DFT results

crystal; case; theory; remark; log10 k_fwd (s⁻¹) at 200 °C; log10 k_fwd (s⁻¹) at 300 °C; log10 k_fwd (s⁻¹) at 400 °C; log10(k_rev/s⁻¹) at 300 °C, per site at unit coverages
carbon-depositing step CCHCHC(C)C* → CCHCHCC* + C* on the (101̄5) face of ruthenium; -; harmonic transition-state theory on rev-vdW-DF2; this method missed its lab check on barriers; 1.9; 3.9; 5.4; -5.1
the reaction acac* → CH3C(O)CHC(CH2)O* + H* on Mo(111); acac: acetylacetonate; harmonic transition-state theory on rev-vdW-DF2; this method missed its lab check on barriers; 10.0; 10.5; 10.8; 6.2